Computed values

Calculations on Ti3MnPt12 (Im-3m, #229) with MACE-MPA-0 (machine-learned potential) yield a K0 of 244 GPa.

With HSE06 hybrid DFT, we obtain for Sn2Si4C5Ge (Pmm2) a computed E_gap of 0.00 eV.